Computed values

Formula, Symmetry, System, Theory, Remark, Result, measured
AuAg, P-6m2, -, DFT-LDA, -, E_f 0.0 eV atom⁻¹, "Ag0.5Au0.5 (alloy, Fm-3m): formation enthalpy = -0.95 kcal/mol, or -0.0412 eV/atom (solid solution)"
Y2Ag2Se3S, Cm, -, r²SCAN, -, V/N 25 Å³/atom, -
BaGaIrTi, No. 216, -, SevenNet-l3i5 (machine-learned potential), doubtful: the cell is unstable against strain in DFT, polycrystalline longitudinal elastic wave velocity v_l 3.373 km s⁻¹; aggregate shear-wave velocity V_S 0.759 km s⁻¹; elastic-constant Debye temperature T_D 96.75 K, -
F6K2MgZn, No. 225, -, GGA-PBEsol, -, bulk modulus K 77 GPa, -
Ca2PdZn3, R-3m, -, MACE-MPA-0 (machine-learned potential), -, C44 27.91 GPa; Poisson's ratio (Voigt–Reuss–Hill average) 0.303; polycrystalline longitudinal elastic wave velocity v_l 4.046 km s⁻¹; aggregate shear-wave velocity V_S 2.151 km s⁻¹; elastic-constant Debye temperature T_D 265.0 K, -
Ag8Al, No. 139, -, WC, -, calculated band gap 0.0 eV, -
ZrSe, P63/mmc, -, r²SCAN, -, E_f -1.5 eV atom⁻¹, -
Au4InSn3, Pmm2, on the lattice of Au4AgSn3, GGA-PBEsol, without LO-TO splitting, ω_max(Γ) 181 cm-1, -